According to r2SCAN meta-GGA, the Sc-Pt-Ga compound Sc<sub>2</sub>PtGa [P2<sub>1</sub>/m] has an interband ε<sub>2</sub> at 0.5 eV of 33, an interband ε<sub>2</sub> at 0.75 eV of 32, an interband ε<sub>2</sub> at 1 eV of 34, an interband ε<sub>2</sub> at 1.25 eV of 31, an interband ε<sub>2</sub> at 1.5 eV of 28 and an interband ε<sub>2</sub> at 2 eV of 17.
According to r2SCAN meta-GGA, the calcium rhodium germanide CaRhGe [P4/nmm] has an interband ε<sub>2</sub> at 3 eV of 11 and an interband ε<sub>2</sub> at 5 eV of 6.4.
According to r²SCAN+rVV10, AgPtTe4 [P2/m] has an interband ε<sub>2</sub> at 3 eV of 9.2 and an interband ε<sub>2</sub> at 5 eV of 5.1.
At the r2SCAN meta-GGA level, the lanthanum rhodium boride La<sub>2</sub>RhB<sub>10</sub> [Pbam] shows an interband ε<sub>2</sub> at 0.5 eV of 17, an interband ε<sub>2</sub> at 0.75 eV of 14, an interband ε<sub>2</sub> at 1 eV of 12, an interband ε<sub>2</sub> at 1.25 eV of 12, an interband ε<sub>2</sub> at 1.5 eV of 14 and an interband ε<sub>2</sub> at 2 eV of 13.
According to r2SCAN meta-GGA, the tantalum aluminum carbide Ta<sub>4</sub>AlC<sub>3</sub> [P6<sub>3</sub>/mmc] has an interband ε<sub>2</sub> at 0.5 eV of 40, an interband ε<sub>2</sub> at 0.75 eV of 25, an interband ε<sub>2</sub> at 1 eV of 18, an interband ε<sub>2</sub> at 1.25 eV of 12, an interband ε<sub>2</sub> at 1.5 eV of 20 and an interband ε<sub>2</sub> at 2 eV of 31.
At the r2SCAN meta-GGA level, the barium palladium germanide Ba<sub>5</sub>Pd<sub>6</sub>Ge<sub>6</sub> [Im-3m] shows an interband ε<sub>2</sub> at 3 eV of 10 and an interband ε<sub>2</sub> at 5 eV of 5.6.
According to r2SCAN meta-GGA, ErPd2In [#225] has an interband ε<sub>2</sub> at 3 eV of 5.1 and an interband ε<sub>2</sub> at 5 eV of 8.4.
According to r2SCAN meta-GGA, the La-Y-Ag-Au compound LaYAgAu [Amm2] has an interband ε<sub>2</sub> at 0.5 eV of 94, an interband ε<sub>2</sub> at 0.75 eV of 53, an interband ε<sub>2</sub> at 1 eV of 34, an interband ε<sub>2</sub> at 1.25 eV of 28, an interband ε<sub>2</sub> at 1.5 eV of 21 and an interband ε<sub>2</sub> at 2 eV of 11.